## first transition state for Ga–P bond cleavage in Ga(OH)$_{2}$(H$_{2}$O)-PH$_{2}$ (GaP cluster model) by HF in water, 3 further explicit waters, etchant at 1 mol/L, direct path with no adduct; at this point: H transfer
B3LYP-D4/C-PCM results
Ga(central)–P(leaving) bond length: 2.364 Å
magnitude of the imaginary frequency ν‡: 807 1/cm

## second transition state in the aqueous oxidation of the Ga-P bond of Ga(OH)$_{2}$(H$_{2}$O)-PH$_{2}$ (a cluster model of GaP) by H$_{2}$O$_{2}$, no further explicit waters, etchant at 1 mol/L, multistep oxidation; at this point: 3 H transfers
B3LYP-D4/C-PCM results
Ga(central)–P(leaving) bond length: 2.366 Å
magnitude of the imaginary frequency ν‡: 1127 1/cm